Computed values

| Crystal | Space group | System | Theory | Remark | Result |
|---|---|---|---|---|---|
| diffusion of the pair of substitutional Mn and a vacancy on Si sites along the coincidence interface of tetragonal MoSi2(110) with Ti-terminated TiN(111) | - | commensurate 4:9 interface supercell, rotated 0.1°, TiN strained 0.9%/0.6% | r²SCAN | this method missed its lab check; an idealized interface | E_segr vs the same defect in bulk MoSi2 (<0 = bound) -1.22 eV |
| the aqueous oxidation of the Ge-Ge bond of GeH(GeH3)2-GeH3 (a cluster model of germanium) by H2O2 with HCl | - | 3 further explicit waters, etchant at 1 mol/L, its parts already together, one-step oxidation | ωB97M-V/SMD//B3LYP-D4 | this method missed its lab check; probably too high, as this functional overestimates saddles with a long O-O bond | electronic energy of the transition state relative to the separated reactants (2 Ge-O bonds form, Ge-Ge breaks, O-O breaks and H transfer) 99.7 kJ/mol |
| non-crystalline Ga-Zn oxide of metal composition Ga:Zn = 5:1 | - | O atom (bonded to 3 Ga; to 3 Ga and 1 Zn without the defect; 3.18 Å from the defect) at interstitial H (charge -1; as a hydroxyl; nearest metals Ga at 2.4 Å, Ga at 2.5 Å, Ga at 2.6 Å, Ga at 3.1 Å and Ga at 3.2 Å) | HSE06 on r2SCAN geometries | such values missed their lab check; a learned potential made the glass; metals trap two of the electrons; includes a lasting rearrangement of the glass | ¹⁷O QCC (C_Q) 4.68 MHz |
| indium aluminum phosphide (InAl3P4) | P-43m | interstitial Ru (Ru(i)), ordered alloy | r²SCAN | the spin is unsure; a lower state may be missing | Ru site-projected magnetic moment inside the PAW augmentation sphere, defect charge 0 1.40 Bohr magnetons; Ru site-projected magnetic moment inside the PAW augmentation sphere, defect charge -1 0.69 Bohr magnetons |
| non-crystalline In-Zn oxide of metal composition In:Zn = 1:2 | - | hydroxyl's O at interstitial H (charge +1) | HSE06 ΔSCF on r2SCAN geometries | a learned potential made the glass; without the cell's charged background, about 0.2 eV higher per unit of positive charge; some sites aren't minima in HSE06; some sites include a lasting rearrangement of the glass | site-averaged O 1s CLS in 3-fold zinc coordination (6 sites, site BE minus mean O BE in the defect-free film) 1.56 eV |
| distorted, bare (100) slab of cubic TaN | - | surface Ta atom (bonded to 5 N, and to Cl of the adsorbate; 0.7 Å below the adsorbate-free surface's top heavy atom; one of 2 alike) beside intact adsorbed MoCl5, θ = 0.65 nm⁻² | r2SCAN on r2SCAN+rVV10 geometries | the thin slab distorts; the surface is metastable, as it has a lower form; may be in another magnetic state | ground-state Bader charge of Ta 1.97 e; final-state partial charge on Ta from Bader analysis, including the charge of the core hole 1.47 e |
| production of NO⁻ plus Co(CO)2(NH3) by dissociative attachment of a free electron to vapor-phase Co(CO)2(NO)(NH3) | - | - | CCSD(T)//ωB97X-D3(BJ) | not checked against measurements; some of this molecule's thresholds have a large triples correction; spin-contaminated | 0 K thermochemical limit for the reaction 2.22 eV |
| an extra Ni atom in amorphous As2Se3 | - | charge 0, mean over cells | r²SCAN | a learned potential made the glass | Bader charge of Ni at the transition state of migration 0.26 e; M_tot at the migration TS 0.0 Bohr magnetons; Ni nearest-neighbor distance at the top of the migration barrier 2.23 angstrom; transition-state strain energy of the glass matrix for migration 1.08 eV |
| InAlP2 | P-4m2 | interstitial Ta | r2SCAN with HSE06 band edges | a lower state may be missing; spin-orbit coupling matters here, and is left out; less sure for a partly filled d or f shell; an unsure finite-size correction | (2+/4+) thermodynamic transition level above the valence band edge 0.34 eV; (2+/4+) thermodynamic transition level below the conduction band edge 1.93 eV |
| monoclinic Ga2O3 | - | Re replacing Ga (ReGa), Ga site surrounded by 4 O atoms averaging 1.84 Å away, m_tot(q = +4) = 0 μB, m_tot(q = +3) = 1 μB, q = +3 not in its ground-state configuration | DD-r2SCAN | - | (3+/4+) thermodynamic transition level above the valence band edge 1.47 eV; (3+/4+) thermodynamic transition level below the conduction band edge 4.07 eV |
| α-quartz SiO2 | P3221 | Zr on Si's site next to a vacancy of Si, net spin 1 μB at charge -1 and 0 μB at charge -2 | HISS | the same atoms are lower as another defect; it has rearranged away from the named sites; such values missed their lab check | Franck–Condon shift d_FC in charge state -1, from the geometry of charge state -2 1.76 eV; Huang–Rhys factor on the q = -1 potential energy surface, starting from the q = -2 structure 45; effective phonon energy ħΩ in charge state -1, along the -1/-2 configuration coordinate 34 meV; Franck–Condon shift d_FC in charge state -2, from the geometry of charge state -1 1.82 eV; Huang–Rhys factor on the q = -2 potential energy surface, starting from the q = -1 structure 42; effective phonon energy ħΩ in charge state -2, along the -1/-2 configuration coordinate 38 meV |
| 3C-SiC | - | Co replacing Si (CoSi), spin-3/2 defect in the -2 charge state, nearly tetrahedral (T_d) symmetry, 3C host | r2SCAN on HSE06 geometries | - | sum of C atomic spin populations 0.52 electrons; sum of Co atomic spin populations 2.15 electrons; sum of Si atomic spin populations 0.33 electrons |
| aqueous cleavage of the Si-H bond of SiH(CH3)2-H (a cluster model of hydrogen-rich SiC or SiCO) by water | - | direct pathway with no adduct intermediate, in pure water, 3 extra water molecules treated explicitly | PBE0-D3(BJ)/SMD//B3LYP-D4 | this method missed its lab check | G_rel of the reactant complex (RC) at 25 °C, with the infinitely separated reactants set to zero 19.4 kJ mol⁻¹; G(TS) − ΣG(isolated reactants) at 25 °C for Si–O formation and Si–H scission with transfer of 4 H 139.3 kJ mol⁻¹; Gibbs free energy of the product complex relative to the separated reactants at 25 °C -50.4 kJ mol⁻¹ |
| initially clean Ir(100) after adsorption of 3.4 I atoms per nm² | - | periodic surface cell, 1.18 nm² in area | r2SCAN+rVV10 | from a provisional projection | average I–Ir ICOHP of added I bonded to 4 Ir -1.67 eV; ICOBI-derived mean bond order of I–Ir bonds formed by added I having 4 Ir in the first coordination shell 0.27 |
| RuAl intermetallic | Pm-3m | La replacing Al (LaAl), chemical potentials bounded by the elemental phases or spontaneous vacancy formation, competing compounds not considered | PBEsol on r2SCAN geometries | not checked against measurements | heat of solution of bulk lanthanum at the Ru-rich limit 1.36 eV; heat of solution of bulk lanthanum at the Al-rich limit 2.61 eV |
| AlN(0001) with 3/4 ML of F (1 ML = one per top-layer Al atom) | - | Cl atom (bonded to Al, and to Al of the surface; Cl-Al 2.39 Å, Cl-surface Al 2.24 Å) of intact adsorbed AlCl3, θ = 1.00 nm⁻² | HSE06 ΔSCF on r2SCAN+rVV10 geometries | not checked against measurements; the slab has an unscreened polarization field; partly dissociated, with a bond stretched by over 18%; at best metastable, as a reacted form is lower; a bond of the surface opens | Cl 2p3/2 core-level shift (CLS) from the line of Cl bound to Al in gas-phase AlCl3 -0.72 eV |
| Si(100)-2×1 saturated with one OH and one H per dimer (OH groups aligned on one side of the row) | - | band of the rock of CH3 bonded to C (mixed with the rock of CH3 bonded to N; the highest in wavenumber of 3 such; 2 modes per cell) at the reacting site after the step O-H* + Hf(NEtMe)4 → O-Hf(NEtMe)3* + HNEtMe, computational cell 1.2 nm² in area | rev-vdW-DF2 | not checked against measurements; the product may have lower forms | out-of-plane IR intensity per cell 6.3 km/mol |
| amorphous HfOF2 model | - | reaction Hf* + 4 F* + CO(g) → Hf vacancy + HfF4(CO)(g) at a top Hf atom (originally bonded to 6 F), periodic surface cell, 1.39 nm² in area | HSE06-D3(BJ)//r2SCAN+rVV10 | not checked against measurements; one site of one small amorphous model | overall ΔE per removed atom 2.23 eV |
| corundum (Al2O3) | - | Hf replacing Al next to Zn replacing Al (HfAl–ZnAl), minimum-energy configuration at every charge state | HSE | not checked against measurements | relaxation volume (charge state -1, electron reservoir at the VBM) 17.5 Å3; V_rel (q = -1, E_F = CBM) 9.3 Å3 |
| diamond-cubic Ge | Fd-3m | B on Ge's site next to S on Ge's site, at the measured lattice, charge 0, spin 1/2, about Cs symmetry, nucleus: Ge with 4 Ge at 2.44 to 2.45 Å, 3.95 Å from the atom with the most spin | PBEsol on HSE06 geometries | - | site spin magnetisation (Voronoi-cell integration) 0.028 electrons |
| Zr-site co-substituted SrZrO3 perovskite (1 Ga + 1 Ta, 8-f.u. cell) | - | lowest-energy configuration found, relaxed to zero stress, space group P-1 | r2SCAN+rVV10 | not checked against measurements | average bond length at the Sr sites 2.697 angstrom; minimum Sr bond distance d_min 2.485 angstrom; effective coordination number of Sr 8.5; maximum deviation of strontium from its ideal crystallographic position 0.20 angstrom; average bond length at the Zr sites 2.088 angstrom; minimum Zr bond distance d_min 2.067 angstrom |
| surface reaction SiH3N(CH3)2_ad → SiH2N(CH3)2_ad + H_ad on Si-terminated WSi2(112) (tetragonal phase) in the presence of 6.4 coadsorbed Br per nm² | - | slab area 1.24 × 10⁻¹⁴ cm² per cell | optB88-vdW//rev-vdW-DF2 | the same calculation in rev-vdW-DF2 missed its lab check on clean surfaces' barriers; the layer has a lower arrangement that the search missed; the surface itself rearranges; the layer rearranges into a higher form than its reference, and a lower one may exist; DFT didn't follow the whole path; it binds differently on the clean surface | change in apparent activation energy relative to the clean surface, both measured from the gas phase 1.54 eV |
| amorphous In-Ga-Zn oxide (In:Ga:Zn = 4:1:1) | - | In atom (bonded to 6 O; 3.91 Å from the defect) at an O vacancy holding two H (charge +2; as one H on metal and a hydroxyl; the missing O was bonded to 4 In; nearest metals In at 2.1 Å, In at 2.3 Å, In at 2.5 Å, In at 2.6 Å and Ga at 3.3 Å) | r²SCAN | such values missed their lab check, which had only other elements; a learned potential made the glass | ¹¹⁵In quadrupole coupling C_Q (eQV_zz/h) -214 MHz; η (EFG) 0.49 |
| aqueous-phase process H3PO4 + TiF3(NH2) → NH3 + TiF3(OP(O)(OH)2) | - | purely implicit solvation in pure water, undissociated molecules at 1 M | ωB97M-V/SMD//B3LYP-D4 | checked against only a few measurements | ΔG_rxn at 25 °C -41.4 kJ mol⁻¹; ΔE_elec of reaction -53.1 kJ mol⁻¹ |
| platinum silicide (Pt2Si) | I4/mmm | under uniaxial tension along [100], all other stress components relaxed | r²SCAN | - | lateral strain ε_lat normal to the plane containing the load axis and [010] at 9.7% longitudinal tensile strain -1.7 % |
| conversion of surface-bound HCOOH to surface-bound COOH and one H adatom on Rh(111) with acac preadsorbed at an areal density of 1.3 nm⁻² | - | 1.57 nm² cell, acac: acetylacetonate | harmonic transition-state theory on r2SCAN+rVV10//rev-vdW-DF2 | the same calculation in rev-vdW-DF2 missed its lab check on clean surfaces' barriers; any barrier to entering the layer is left out; the slab's lower magnetic state isn't used | log₁₀ of the reaction probability per gas-surface collision at 300 °C, without blocking by the layer 0.0 |
| unsupported 8-cation-layer (011) slab cleaved from ferroelectric o-ZrO2 (Pca21) | - | polar axis [001], HCl-covered surfaces (1 HCl/38 Å² each) | PBEsol on r2SCAN+rVV10 geometries | not checked against measurements; includes the effect of the field from its faces' net charge; the bare film is only metastable; it may have no barrier to the lower form; only metastable | ΔE per adsorbed HCl with respect to the clean film (negative when adsorption is favored) -2.102 eV |
| adsorbate-free GaP(110) | - | etch step *PH + HF(g) → F (on 1 Ga) + *PH-H (HF splitting its H-F bond; once the site has reacted with 1 HF), periodic surface cell, 1.25 nm² in area | RPBE//r2SCAN+rVV10 | not checked against measurements | adsorption energy before reaction (negative if bound) -0.51 eV; energy of reaction, separated reactants to product 0.39 eV |
| B1 MgO | - | Sc replacing Mg next to a Mg vacancy (ScMg–VMg), charge +1, spin 1, about C2v symmetry, nucleus: O with 5 Mg at 2.12 to 2.23 Å, with the most spin, mean of 2 alike | HSE | HSE06, which gave the structure, may spread the hole too far | smallest-magnitude principal value of the ¹⁷O hyperfine tensor 32.6 MHz; oxygen-17 hyperfine interaction tensor eigenvalue with the middle absolute value 34.0 MHz; ¹⁷O A-tensor eigenvalue of largest magnitude -135 MHz; core contribution to the ¹⁷O Fermi contact term 47.6 MHz |
| gas-phase dissociative ionization e⁻ + MnEt(CO)5 → Mn(CO)5 + C2H5⁺ + 2 e⁻ | - | - | B2GP-PLYP-D3(BJ)//ωB97X-D3(BJ) | not checked against measurements | 0 K thermochemical limit for the reaction 9.62 eV |
| InAlP2 (P-4m2) with S on 3.12% of the P sites (6.8×10²⁰ cm⁻³) | - | ordered alloy, periodic array of neutral dopants, at the undoped r2SCAN lattice, no spin-orbit coupling | LAK on r2SCAN geometries | not checked against measurements; the sampled k-points may miss some valleys | Fermi level position with respect to the conduction band edge (E_F − E_c) 0.230 eV |
| SiO2/4H-SiC structure with polar interfaces | - | Si atom (bonded to 1 O at 1.64 Å, 2 C at 1.90 to 1.98 Å and 1 Si at 2.40 Å; 1.9 Å from the defect's centre; 0.6 Å into the 4H-SiC from the interface at the Si face (0001) of 4H-SiC) at a C vacancy (charge -2; 1.3 Å into the 4H-SiC from the interface at the Si face (0001) of 4H-SiC) in a stack | r2SCAN ΔSCF on HSE06 geometries | atoms' shifts narrowly missed their lab check; one small model of the interface; the frozen core made Si's shifts 12% too large in test molecules | E_B(Si 2p) − ⟨E_B⟩(Si 2p inside defect-free 4H-SiC) -1.34 eV |